Q: What does r²SCAN+rVV10 give for MgPSe3 on MgAl2S4?
A: The E_bind is 11.8 meV/Å², the interlayer distance is 3.56 angstrom and the interfacial dipole step ΔV is 0.0401 eV.

Task: estimate the r²SCAN+rVV10 result for a vertical PdS2/MgAl2Se4 heterostructure of monolayers.
Answer: E_bind 13.2 meV/Å², interlayer distance 3.40 angstrom and interfacial dipole step ΔV 0.0791 eV

Q: What does r²SCAN+rVV10 give for a vertical PdS2/HfSe2 heterostructure of monolayers?
A: The E_bind is 14.8 meV/Å², the interlayer distance is 3.26 angstrom and the interfacial dipole step ΔV is -0.0529 eV.

Task: estimate the r²SCAN+rVV10 result for a vertical SrFI/GaTe heterostructure of monolayers.
Answer: E_bind 9.66 meV/Å², interlayer distance 3.87 angstrom and interfacial dipole step ΔV -0.0531 eV